Computed values

| Compound | Case | Method | Minimum adsorbate–surface O–Ru distance [Å] | Maximum C-H bond length within the adsorbate [Å] | r(C–C) within the adsorbate [Å] | r(C–O) within the adsorbate [Å] | r(O–H) within the adsorbate [Å] |
|---|---|---|---|---|---|---|---|
| CH3CH2OH(ads) on Ru(0001) precovered with cyclopentadienyl (Cp) groups at 1.9 per nm² | 1.59 nm² cell | rev-vdW-DF2 | 2.36 | 1.11 | 1.51 | 1.45 | 0.99 |